DFT results

formula	case	method	remark	result
cluster of 4 Pd atoms on α-cristobalite SiO2(101) terminated by 2.4 OSi(CH3)3 and 2.4 OH groups per square nanometer	minimum-energy configuration found, non-reacted with the surface	HSE06+D3(BJ)//r2SCAN+rVV10	the same calculation in r2SCAN+rVV10 missed its lab check; may include a change of the surface itself; an atom lies within the surface; rests on an intact structure that is metastable against reacting with the surface	per-atom dissociation energy of the supported cluster into isolated adatoms 0.46 eV; fragmentation energy into adsorbed clusters of 2 and 2 atoms 1.36 eV
5-atom Mg cluster on the bare, p(2×2)-reconstructed Si(100) surface with buckled dimers	minimum-energy configuration found, non-reacted with the surface	r2SCAN+rVV10	this method missed its lab check; may include a change of the surface itself	per-atom dissociation energy of the supported cluster into isolated adatoms -0.07 eV
cluster of 4 Mg atoms on the bare ZrN(100) surface	minimum-energy configuration found, non-reacted with the surface	RPBE	the same calculation in r2SCAN+rVV10 missed its lab check	per-atom dissociation energy of the supported cluster into isolated adatoms 0.42 eV; detachment energy of one atom to an isolated adatom 0.81 eV; excess energy per atom relative to the bulk metal 0.31 eV; binding energy per atom relative to free atoms (positive = bound) 1.02 eV; fragmentation energy into adsorbed clusters of 2 and 2 atoms 0.84 eV
4-atom Pd cluster on β-Si3N4(10-10) with 4.5 NH2 and 4.5 NH per nm²	minimum-energy configuration found, non-reacted with the surface	rev-vdW-DF2	the same calculation in r2SCAN+rVV10 missed its lab check; may include a change of the surface itself	per-atom dissociation energy of the supported cluster into isolated adatoms 0.71 eV; detachment energy of one atom to an isolated adatom 1.34 eV
Al5 adsorbed on single-layer 1T-HfS2	minimum-energy configuration found, non-reacted with the surface	DFT-PBEsol	the same calculation in r2SCAN+rVV10 missed its lab check	per-atom dissociation energy of the supported cluster into isolated adatoms -0.06 eV; detachment energy of one atom to an isolated adatom -0.45 eV; excess energy per atom relative to the bulk metal 1.02 eV; binding energy per atom relative to free atoms (positive = bound) 2.79 eV; fragmentation energy into adsorbed clusters of 3 and 2 atoms -0.05 eV